Relaxed structures from a DFT study of an Al vacancy near the interface of SiO2 on the polar faces of Al0.25Ga0.75N

They can include metastable forms and reference structures, such as a clean host or a free molecule. Learned potentials proposed many of the starting structures, and made any amorphous part.

A periodic cell (Al19Ga59H6N75O73Si33, charge +3), relaxed in r2SCAN:
265
Lattice="11.4786 0 0 -0.4415 11.4701 0 0.8757 -0.6175 24.9292" pbc="T T T"
N 2.296 8.829 0.405
N 8.484 7.16 0.469
N 0.112 6.422 0.62
N 4.624 11.057 0.571
N 9.39 4.142 0.664
N 6.235 4.886 0.735
N 3.294 5.704 0.693
N 5.427 7.924 0.653
N 10.751 9.55 0.834
N 7.784 10.318 0.832
N 1.878 0.403 0.866
N 10.372 1.126 0.926
N 7.216 1.895 0.864
N 1.039 3.388 0.855
N 4.121 2.692 0.968
Ga 1.868 7.011 1.115
Ga 4.103 9.287 1.139
Ga 8.028 5.397 1.232
Ga 10.277 7.697 1.185
Al 1.047 10.054 1.23
Ga 6.794 0.072 1.326
Ga 3.742 0.835 1.279
Ga 11.138 4.69 1.292
Al 5.023 6.178 1.329
Ga 7.23 8.507 1.265
Al 0.59 1.646 1.44
Ga 9.008 2.381 1.383
Ga 2.782 3.979 1.417
Al 9.485 10.848 1.411
Ga 5.91 3.164 1.483
N 1.889 6.995 3.075
N 8.023 5.446 3.243
N 10.27 7.719 3.178
N 7.194 8.486 3.226
N 4.127 9.208 3.195
N 1.118 9.962 3.203
N 6.774 0.079 3.295
N 3.724 0.851 3.284
N 0.636 1.635 3.32
N 8.966 2.393 3.342
N 11.153 4.67 3.252
N 4.997 6.239 3.263
N 9.46 10.789 3.298
N 5.902 3.206 3.411
N 2.809 4.041 3.414
Al 3.201 5.847 3.711
Al 2.389 8.673 3.662
Ga 1.954 0.312 3.842
Ga 0.138 6.468 3.846
Al 5.487 8.003 3.836
Ga 10.783 9.481 3.822
Ga 10.32 1.119 3.901
Ga 4.124 2.653 3.916
Ga 1.013 3.439 3.905
Ga 9.38 4.2 3.908
Al 6.304 4.978 3.903
Ga 8.531 7.216 3.876
Ga 7.676 10.272 3.886
Ga 4.574 11.009 3.881
Ga 7.204 1.867 3.952
N 3.303 6.788 5.518
N 3 8.011 5.508
N 1.947 0.325 5.82
N 6.276 4.987 5.817
N 0.021 6.375 5.763
N 8.562 7.236 5.848
N 5.619 8.068 5.769
N 10.768 9.492 5.799
N 10.311 1.103 5.854
N 7.167 1.835 5.9
N 4.121 2.609 5.876
N 0.972 3.428 5.86
N 9.415 4.179 5.87
N 7.643 10.332 5.861
N 4.593 10.957 5.872
Al 6.774 0.085 6.485
Ga 3.724 0.766 6.503
Ga 0.56 1.618 6.484
Ga 8.959 2.381 6.461
Ga 5.904 3.19 6.506
Al 11.159 4.695 6.453
Ga 8.092 5.46 6.511
Ga 10.355 7.699 6.468
Ga 7.308 8.534 6.524
Al 4.356 9.209 6.501
Ga 9.4 10.793 6.458
Ga 2.685 3.591 6.572
Ga 5.148 6.368 6.559
Ga 0.769 10.265 6.614
N 11.182 4.638 8.345
N 6.77 0.092 8.384
N 3.689 0.869 8.446
N 0.668 1.564 8.423
N 8.985 2.359 8.381
N 2.827 3.885 8.405
N 10.29 7.766 8.429
N 4.203 9.212 8.367
N 9.467 10.752 8.397
N 5.877 3.219 8.455
N 8.047 5.436 8.47
N 5.09 6.251 8.508
N 7.159 8.485 8.484
N 1.068 10.096 8.458
N 1.921 6.917 8.768
Ga 2.407 8.765 8.938
Ga 10.314 1.087 9.013
Ga 7.222 1.892 9.048
Al 4.16 2.644 8.991
Ga 9.41 4.141 9.032
Ga 0.085 6.424 8.956
Ga 7.679 10.284 9.043
Al 1.986 0.385 9.123
Ga 1.009 3.379 9.081
Ga 3.328 5.648 9.05
Ga 8.523 7.23 9.129
Ga 4.584 11.037 9.075
Al 6.347 4.936 9.159
Al 5.454 8.009 9.207
Ga 10.764 9.511 9.164
N 4.092 2.727 10.811
N 10.319 1.11 10.906
N 9.44 4.089 10.941
N 11.593 6.487 10.936
Al 1.898 6.965 10.945
N 2.388 8.744 10.87
N 7.718 10.293 10.949
N 2.014 0.4 11.042
N 7.267 1.913 10.992
N 1.002 3.306 11.008
N 3.241 5.694 11.038
N 4.553 11.027 11.043
N 6.33 4.928 11.109
N 8.534 7.243 11.064
N 10.846 9.578 11.149
N 5.355 8.081 11.168
Ga 6.814 0.111 11.555
Ga 3.837 1.007 11.597
Al 0.563 1.528 11.608
Al 9.031 2.358 11.59
Ga 5.838 3.081 11.613
Ga 11.194 4.652 11.552
Ga 9.443 10.836 11.634
Ga 2.762 3.905 11.668
Ga 8.166 5.404 11.673
Ga 7.227 8.546 11.721
Al 3.955 9.345 11.704
Ga 1.216 10.059 11.673
Ga 4.988 6.216 11.84
Ga 10.319 7.736 11.774
O 5.07 1.953 13.041
O 2.659 9.797 13.127
O 11.728 0.927 13.212
H 2.747 3.797 13.204
O 6.967 -0.056 13.319
O 9.342 2.134 13.275
O 11.428 5.103 13.286
H 10.438 7.847 13.316
O 8.75 5.257 13.369
O 7.545 8.915 13.481
O 5.009 6.023 13.65
O 9.101 11.034 13.753
Si 10.316 1.08 14.005
Si 7.505 10.406 14.083
Si 10.116 5.23 14.219
O 3.3 7.721 14.579
Si 5.216 2.279 14.661
O 6.401 3.415 14.744
Si 3.009 9.297 14.703
O 4.401 10.073 14.889
Si 4.139 6.377 14.971
O 3.735 2.744 15.115
O 10.193 3.997 15.237
O 2.99 5.246 15.229
O 10.128 6.561 15.172
O 10.646 1.458 15.532
O 5.62 1.032 15.583
O 6.915 10.476 15.592
O 1.174 3.237 15.706
Si 2.704 3.765 15.835
O 7.778 5.602 15.845
O 1.9 9.553 15.836
Si 5.365 10.927 15.875
Si 7.134 4.091 16.048
Si 11.097 2.949 16.057
O 5.03 6.613 16.337
Si 8.953 6.687 16.286
O 8.653 8.283 16.497
O 10.928 9.668 16.638
O 8.153 3.034 16.726
O 5.927 4.302 17.109
Si 0.968 9.404 17.177
Si 9.483 9.407 17.349
O 4.843 10.573 17.349
O 3.023 3.799 17.392
O 10.628 3.083 17.604
O 8.624 10.759 17.621
Si 5.59 5.789 17.662
O 9.473 6.184 17.733
O 1.072 7.939 17.906
Si 9.062 2.98 18.085
O 1.431 10.544 18.251
O 6.93 6.307 18.461
O 4.404 5.652 18.738
Si 3.143 4.628 18.757
O 9.882 8.915 18.846
Si 5.36 -0.436 18.901
O 8.876 1.599 18.873
Si 8.429 5.793 18.918
Si 8.469 0.047 18.95
O 1.833 5.552 18.959
O 6.892 -0.054 19.134
O 4.48 0.914 19.122
O 8.562 4.181 19.065
Si 1.383 7.074 19.267
Si 1.671 -0.356 19.771
O 3.39 3.452 19.825
O 4.451 9.752 19.796
O 2.08 1.197 19.965
O 2.602 7.827 20.016
Si 3.563 1.869 20.076
Si 9.944 9.847 20.185
O 11.178 10.88 20.198
O 8.902 6.508 20.283
O 11.582 6.892 20.267
O 8.64 10.782 20.263
Si 3.261 9.129 20.702
O 2.141 10.29 20.825
Si 10.191 7.134 21.04
O 10.036 8.723 21.327
O 4.296 1.892 21.52
O 5.82 -0.229 22.053
O 3.646 8.695 22.236
Si 5.229 1.163 22.582
O 10.125 6.454 22.555
O 6.141 8.633 23.137
O 5.348 4.155 23.2
O 11.482 4.212 23.235
O 1.554 7.3 23.206
O 2.741 4.69 23.33
O 6.423 1.931 23.385
O 10.154 1.877 23.392
O 8.78 4.1 23.362
O 7.402 6.233 23.365
O 1.552 0.897 23.516
O 4.691 6.583 23.506
Si 2.678 8.386 23.506
Ga 6.032 10.372 23.484
O 8.213 -0.566 23.56
Ga 1.151 5.552 23.585
Si 8.96 6.725 23.648
O 8.72 8.313 23.569
O 10.354 10.328 23.629
O 4.145 0.605 23.737
Ga 7.025 3.721 23.694
O 1.96 9.855 23.682
Si 10.198 3.431 23.764
Si 4.201 5.054 23.803
Si 6.157 7.222 23.792
Ga 11.281 0.58 23.852
Si 2.709 -0.065 24.023
Si 8.871 9.844 23.981
H 11.569 9.039 24.741
H 8.06 1.252 24.766
H 1.96 2.754 24.757
H 5.085 2.13 24.881

A periodic cell (Al19Ga59H6N75O73Si33, charge +4, net moment 1 μB), relaxed in r2SCAN:
265
Lattice="11.4786 0 0 -0.4415 11.4701 0 0.8757 -0.6175 24.9292" pbc="T T T"
N 2.303 8.878 0.429
N 8.463 7.184 0.463
N 4.614 11.095 0.575
N 9.355 4.156 0.701
N 3.29 5.734 0.733
N 5.404 7.938 0.69
N 6.215 4.916 0.761
N 0.149 6.479 0.846
N 10.739 9.605 0.807
N 7.77 10.333 0.835
N 1.874 0.447 0.862
N 10.36 1.159 0.923
N 7.201 1.921 0.866
N 1.044 3.41 0.853
N 4.109 2.734 0.974
Ga 10.216 7.786 1.116
Ga 11.117 4.651 1.239
Ga 7.998 5.426 1.232
Ga 1.979 7.094 1.167
Ga 4.105 9.339 1.179
Al 1.04 10.105 1.225
Ga 6.78 0.098 1.316
Ga 3.737 0.875 1.276
Ga 7.194 8.533 1.274
Al 0.582 1.668 1.437
Ga 8.984 2.387 1.393
Al 5.005 6.193 1.387
Al 9.465 10.885 1.405
Ga 5.895 3.189 1.492
Ga 2.779 4.013 1.457
Ga 0.15 6.522 3.223
N 1.971 7.071 3.242
N 10.22 7.782 3.167
N 4.109 9.255 3.2
N 1.079 10.018 3.161
N 6.771 0.106 3.289
N 3.72 0.885 3.283
N 0.62 1.675 3.318
N 11.153 4.694 3.283
N 8.012 5.47 3.255
N 4.961 6.238 3.33
N 7.143 8.499 3.253
N 9.435 10.82 3.298
N 8.96 2.422 3.354
N 5.897 3.226 3.422
N 2.795 4.06 3.429
Ga 1.948 0.352 3.841
Al 5.409 8.015 3.85
Al 2.376 8.823 3.819
Ga 10.778 9.537 3.805
Ga 10.318 1.146 3.895
Ga 7.192 1.883 3.945
Ga 4.117 2.674 3.938
Ga 1.024 3.453 3.927
Ga 9.364 4.226 3.886
Al 6.294 4.991 3.92
Al 3.205 5.825 3.926
Ga 8.49 7.241 3.853
Ga 7.651 10.293 3.881
Ga 4.571 11.046 3.889
N 2.482 8.988 5.715
N 1.95 0.342 5.809
N 6.313 4.978 5.835
N 8.509 7.236 5.84
N 5.411 8.019 5.789
N 10.786 9.531 5.783
N 10.327 1.136 5.854
N 7.171 1.838 5.897
N 4.112 2.67 5.895
N 1.014 3.429 5.882
N 9.411 4.205 5.864
N 7.631 10.313 5.866
N 4.621 11.028 5.877
N 3.133 5.869 6.014
Ga 9.414 10.835 6.444
Al 6.77 0.09 6.488
Ga 3.714 0.831 6.478
Ga 0.635 1.552 6.485
Ga 8.928 2.345 6.457
Ga 5.897 3.18 6.51
Ga 2.771 3.872 6.542
Ga 8.075 5.455 6.542
Ga 7.141 8.542 6.505
Al 4.189 9.288 6.459
Ga 1.059 10.042 6.457
Al 11.068 4.273 6.591
Ga 5.118 6.279 6.595
Ga 10.033 8.027 6.568
N 2.287 6.734 6.674
N 2.233 6.799 7.954
N 6.786 0.082 8.387
N 3.696 0.851 8.434
N 0.672 1.551 8.427
N 8.999 2.356 8.375
N 2.834 3.855 8.441
N 11.21 4.627 8.361
N 10.293 7.775 8.408
N 4.207 9.197 8.366
N 1.078 10.066 8.416
N 9.466 10.741 8.377
N 5.892 3.203 8.462
N 8.071 5.422 8.487
N 5.138 6.221 8.546
N 7.153 8.469 8.467
Ga 2.424 8.818 8.922
Ga 10.327 1.071 9.013
Al 4.164 2.611 8.988
Ga 11.446 6.396 8.984
Ga 7.688 10.274 9.039
Al 1.994 0.351 9.091
Ga 7.225 1.873 9.063
Ga 1.081 3.322 9.129
Ga 9.387 4.109 9.082
Ga 3.413 5.561 9.102
Ga 4.592 11.033 9.063
Al 6.372 4.899 9.191
Ga 8.479 7.217 9.159
Al 5.452 7.996 9.207
Ga 10.808 9.568 9.153
N 4.118 2.696 10.809
N 0.204 6.45 10.824
N 2.379 8.616 10.814
N 10.327 1.081 10.899
N 7.733 10.26 10.941
N 2.032 0.355 11.02
N 7.283 1.883 11
N 1.021 3.261 11.039
N 9.464 4.066 10.961
N 3.23 5.685 11.023
N 4.556 10.987 11.031
N 6.356 4.896 11.127
N 8.572 7.219 11.069
N 10.857 9.56 11.113
N 5.371 8.048 11.164
Al 1.905 6.905 11.277
Ga 6.823 0.075 11.557
Ga 3.854 0.977 11.599
Al 0.575 1.475 11.612
Al 9.049 2.322 11.604
Ga 5.851 3.044 11.642
Ga 11.222 4.614 11.576
Ga 9.451 10.813 11.65
Ga 2.79 3.843 11.708
Ga 8.19 5.379 11.715
Ga 7.242 8.524 11.729
Al 3.966 9.299 11.677
Ga 1.215 10.027 11.653
Ga 5.024 6.186 11.849
Ga 10.35 7.733 11.782
O 5.078 1.905 13.041
O 2.637 9.71 13.061
O 11.728 0.83 13.196
H 2.842 3.799 13.221
O 11.473 5.224 13.246
O 6.972 -0.117 13.313
O 9.364 2.076 13.276
H 10.652 7.81 13.278
O 8.793 5.246 13.381
O 7.563 8.861 13.482
O 5.013 5.968 13.641
O 9.101 10.982 13.757
Si 10.33 1.022 14.017
Si 7.502 10.35 14.094
Si 10.172 5.246 14.219
O 3.298 7.674 14.494
Si 5.231 2.25 14.667
O 6.418 3.386 14.714
Si 2.996 9.248 14.671
O 4.368 10.059 14.841
Si 4.14 6.338 14.961
O 3.759 2.717 15.125
O 10.248 3.961 15.169
O 2.99 5.218 15.23
O 10.157 6.55 15.192
O 10.669 1.419 15.53
O 5.641 0.994 15.57
O 6.883 10.406 15.588
O 1.195 3.188 15.685
Si 2.715 3.732 15.836
O 7.784 5.597 15.829
O 1.895 9.492 15.806
Si 5.338 10.884 15.862
Si 11.111 2.926 16.036
Si 7.142 4.088 16.019
O 5.023 6.618 16.317
Si 8.966 6.67 16.279
O 8.655 8.267 16.481
O 10.936 9.645 16.619
O 8.16 3.034 16.697
O 5.915 4.297 17.06
Si 0.969 9.373 17.165
Si 9.489 9.388 17.329
O 4.787 10.534 17.325
O 3.012 3.768 17.393
O 10.628 3.071 17.578
Si 5.582 5.776 17.639
O 8.639 10.748 17.586
O 9.468 6.173 17.733
O 1.071 7.913 17.898
Si 9.062 2.971 18.06
O 1.442 10.518 18.231
O 6.918 6.284 18.448
Si 3.136 4.608 18.749
O 4.392 5.636 18.71
O 8.855 1.586 18.838
O 9.884 8.902 18.829
Si 5.347 -0.468 18.878
Si 8.465 0.031 18.91
Si 8.418 5.776 18.906
O 1.821 5.525 18.96
O 6.889 -0.108 19.072
O 4.491 0.894 19.117
O 8.56 4.164 19.051
Si 1.374 7.047 19.261
Si 1.674 -0.375 19.75
O 3.389 3.44 19.822
O 4.44 9.727 19.788
O 2.095 1.173 19.958
O 2.594 7.795 20.015
Si 3.575 1.857 20.066
Si 9.939 9.844 20.16
O 8.635 10.778 20.232
O 11.177 10.874 20.171
O 8.885 6.494 20.276
O 11.573 6.88 20.269
Si 3.249 9.105 20.689
O 2.124 10.259 20.815
Si 10.172 7.134 21.02
O 10.023 8.723 21.311
O 4.313 1.908 21.509
O 5.781 -0.228 22.059
O 3.618 8.659 22.23
O 10.099 6.46 22.547
Si 5.244 1.185 22.576
O 5.318 4.165 23.243
O 6.116 8.657 23.187
O 1.503 7.353 23.323
O 6.448 1.942 23.383
O 10.17 1.93 23.387
O 8.763 4.144 23.405
O 11.481 4.29 23.398
O 2.72 4.718 23.398
O 7.368 6.257 23.38
O 1.543 0.928 23.517
O 4.659 6.61 23.546
Si 2.682 8.419 23.526
Ga 6.021 10.405 23.479
O 8.205 -0.539 23.573
Ga 1.172 5.61 23.644
Si 8.93 6.742 23.627
O 8.709 8.332 23.566
O 10.341 10.354 23.632
Ga 7.001 3.721 23.698
O 1.986 9.895 23.69
Ga 11.272 0.607 23.838
O 4.143 0.673 23.75
Si 10.173 3.467 23.803
Si 4.194 5.078 23.842
Si 6.129 7.243 23.826
Si 2.718 -0.016 24.019
Si 8.858 9.863 23.975
H 11.551 9.117 24.716
H 8.034 1.282 24.767
H 1.987 2.767 24.756
H 5.061 2.176 24.886

A periodic cell (Al19Ga59H6N75O73Si33, net moment 1 μB), relaxed in r2SCAN:
265
Lattice="11.4786 0 0 -0.4415 11.4701 0 0.8757 -0.6175 24.9292" pbc="T T T"
N 2.294 8.835 0.43
N 8.487 7.17 0.477
N 4.622 11.063 0.562
N 9.395 4.15 0.668
N 6.239 4.89 0.731
N 3.288 5.718 0.712
N 0.153 6.444 0.693
N 5.422 7.929 0.661
N 1.875 0.422 0.844
N 1.029 3.39 0.823
N 10.743 9.564 0.816
N 7.781 10.322 0.826
N 10.37 1.13 0.91
N 7.22 1.902 0.852
N 4.132 2.694 0.933
Ga 8.027 5.402 1.243
Ga 1.913 7.032 1.241
Ga 10.281 7.715 1.207
Ga 4.098 9.3 1.183
Al 1.039 10.073 1.241
Ga 6.79 0.082 1.332
Ga 3.741 0.846 1.29
Ga 11.147 4.691 1.313
Ga 7.216 8.513 1.291
Al 0.587 1.655 1.441
Ga 9.008 2.386 1.392
Ga 2.781 3.967 1.403
Al 5.022 6.173 1.354
Al 9.479 10.854 1.421
Ga 5.907 3.168 1.488
N 8.034 5.449 3.232
N 10.265 7.729 3.184
N 7.157 8.487 3.242
N 4.115 9.23 3.181
N 1.088 9.995 3.157
N 6.775 0.09 3.284
N 3.724 0.854 3.266
N 0.622 1.647 3.305
N 8.971 2.403 3.335
N 2.801 3.996 3.336
N 11.167 4.683 3.257
N 5.008 6.224 3.253
N 1.965 7.021 3.262
N 9.441 10.797 3.295
N 5.905 3.208 3.401
Ga 0.155 6.485 3.824
Al 5.423 7.991 3.849
Al 2.383 8.786 3.808
Ga 10.778 9.504 3.842
Ga 1.945 0.331 3.858
Ga 10.322 1.124 3.92
Ga 4.118 2.653 3.934
Ga 1.027 3.437 3.932
Ga 9.39 4.206 3.912
Al 6.317 4.978 3.913
Al 3.26 5.753 3.861
Ga 8.511 7.224 3.88
Ga 7.659 10.276 3.905
Ga 4.575 11.024 3.899
Ga 7.207 1.874 3.958
N 3.425 5.583 5.745
N 11.371 6.366 5.75
N 2.482 9.04 5.699
N 1.937 0.351 5.806
N 6.339 4.968 5.809
N 8.502 7.247 5.836
N 5.419 8.027 5.766
N 10.769 9.515 5.793
N 10.318 1.111 5.856
N 7.19 1.839 5.894
N 4.119 2.635 5.874
N 0.995 3.436 5.865
N 9.428 4.194 5.861
N 7.624 10.312 5.865
N 4.617 11.023 5.867
Al 6.777 0.094 6.487
Ga 3.702 0.83 6.481
Ga 0.611 1.618 6.479
Ga 8.973 2.382 6.463
Ga 5.898 3.185 6.492
Ga 2.768 3.919 6.481
Al 11.164 4.629 6.478
Ga 8.09 5.459 6.523
Ga 5.059 6.264 6.537
Ga 10.264 7.779 6.478
Ga 7.177 8.514 6.504
Al 4.206 9.277 6.472
Ga 1.016 10.058 6.472
Ga 9.427 10.785 6.452
N 11.18 4.637 8.34
N 6.767 0.102 8.38
N 3.678 0.868 8.432
N 0.654 1.57 8.417
N 8.98 2.373 8.378
N 5.871 3.22 8.444
N 2.817 3.881 8.393
N 10.268 7.774 8.404
N 4.201 9.229 8.359
N 1.061 10.094 8.411
N 9.445 10.76 8.386
N 8.048 5.436 8.471
N 5.091 6.24 8.503
N 7.136 8.479 8.464
N 1.933 6.925 8.75
Ga 0.081 6.438 8.942
Ga 2.395 8.772 8.9
Ga 10.314 1.094 8.989
Ga 7.213 1.901 9.039
Al 4.128 2.654 8.958
Ga 9.417 4.15 9.042
Ga 3.322 5.63 9.041
Ga 7.666 10.278 9.017
Ga 4.571 11.037 9.048
Al 1.961 0.363 9.063
Ga 1.038 3.381 9.062
Ga 8.513 7.235 9.124
Ga 10.783 9.529 9.099
Al 6.337 4.94 9.154
Al 5.428 8.003 9.176
N 4.095 2.715 10.79
Al 1.891 6.954 10.84
N 2.382 8.744 10.847
N 10.308 1.113 10.89
N 9.436 4.094 10.946
N 11.585 6.48 10.883
N 7.701 10.286 10.931
N 1.993 0.391 11.007
N 7.263 1.91 10.983
N 0.997 3.309 10.995
N 3.236 5.689 11.034
N 4.546 11.022 11.03
N 6.324 4.924 11.108
N 8.531 7.238 11.057
N 10.834 9.572 11.088
N 5.346 8.075 11.155
Ga 6.802 0.109 11.537
Ga 3.807 0.995 11.523
Ga 11.208 4.683 11.543
Al 0.559 1.541 11.577
Al 9.028 2.363 11.574
Ga 5.825 3.077 11.593
Ga 1.192 10.042 11.589
Ga 9.443 10.822 11.557
Ga 2.756 3.901 11.679
Ga 8.165 5.402 11.68
Ga 7.218 8.531 11.701
Al 3.941 9.333 11.679
Ga 4.961 6.206 11.821
Ga 10.344 7.722 11.768
O 5.087 1.977 13.049
O 2.696 9.755 13.133
O 11.723 0.953 13.193
H 2.788 3.711 13.191
O 6.961 -0.061 13.307
O 9.314 2.122 13.267
O 11.386 5.086 13.294
H 10.48 7.873 13.285
O 8.69 5.247 13.398
O 7.526 8.911 13.468
O 5.007 6.052 13.65
O 9.103 11.027 13.746
Si 10.307 1.075 13.974
Si 7.514 10.405 14.052
Si 10.081 5.216 14.209
Si 5.218 2.272 14.659
O 3.29 7.706 14.678
Si 3.019 9.286 14.702
O 6.391 3.417 14.789
O 4.411 10.053 14.929
Si 4.152 6.362 14.981
O 3.74 2.705 15.161
O 10.104 6.536 15.19
O 10.139 3.988 15.257
O 3.014 5.225 15.254
O 10.637 1.448 15.511
O 5.636 1.023 15.583
O 6.943 10.476 15.576
O 1.158 3.237 15.694
Si 2.696 3.745 15.827
O 1.894 9.573 15.833
O 7.763 5.578 15.921
Si 5.397 10.921 15.868
Si 11.073 2.945 16.028
Si 7.13 4.063 16.09
Si 8.959 6.66 16.305
O 5.061 6.578 16.351
O 8.644 8.259 16.535
O 10.917 9.67 16.656
O 8.137 2.991 16.768
O 5.932 4.261 17.171
Si 0.968 9.407 17.167
O 2.983 3.775 17.398
Si 9.473 9.392 17.364
O 4.913 10.57 17.363
O 10.635 3.047 17.598
Si 5.595 5.761 17.68
O 8.604 10.737 17.654
O 9.478 6.178 17.765
O 1.071 7.944 17.909
Si 9.079 2.957 18.098
O 1.432 10.544 18.252
O 6.924 6.275 18.512
Si 3.129 4.614 18.747
O 4.388 5.64 18.739
Si 5.375 -0.443 18.91
O 8.899 1.583 18.909
Si 8.435 5.775 18.939
O 9.887 8.91 18.861
Si 8.472 0.037 18.985
O 1.824 5.547 18.957
O 4.476 0.901 19.103
O 8.59 4.162 19.085
O 6.896 -0.044 19.198
Si 1.381 7.07 19.265
Si 1.68 -0.364 19.774
O 3.379 3.445 19.823
O 4.447 9.741 19.792
O 2.096 1.185 19.979
O 2.604 7.818 20.012
Si 3.579 1.865 20.072
Si 9.958 9.839 20.198
O 11.184 10.882 20.198
O 8.906 6.497 20.304
O 11.582 6.883 20.268
O 8.65 10.766 20.292
Si 3.267 9.115 20.712
O 2.141 10.272 20.824
Si 10.198 7.123 21.057
O 10.064 8.715 21.335
O 4.352 1.901 21.489
O 5.793 -0.258 22.062
O 3.646 8.665 22.236
Si 5.257 1.158 22.574
O 10.122 6.454 22.568
O 6.153 8.633 23.134
O 5.343 4.166 23.236
O 1.549 7.313 23.226
O 11.487 4.262 23.275
O 2.75 4.704 23.333
O 6.458 1.928 23.354
O 10.193 1.908 23.366
O 8.782 4.101 23.362
O 7.402 6.245 23.374
O 8.209 -0.565 23.549
O 1.548 0.879 23.47
O 4.686 6.599 23.518
Si 2.694 8.38 23.534
Ga 6.024 10.371 23.5
O 8.733 8.322 23.559
O 10.342 10.343 23.6
O 4.135 0.65 23.714
Ga 7.022 3.709 23.71
Ga 1.183 5.573 23.659
Si 8.959 6.735 23.664
O 1.998 9.862 23.671
Si 10.207 3.453 23.779
Si 4.202 5.072 23.834
Si 6.155 7.231 23.812
Ga 11.283 0.588 23.856
Si 2.718 -0.05 24.012
Si 8.868 9.852 23.981
H 1.934 2.759 24.727
H 11.554 9.043 24.725
H 8.057 1.258 24.756
H 5.105 2.12 24.849
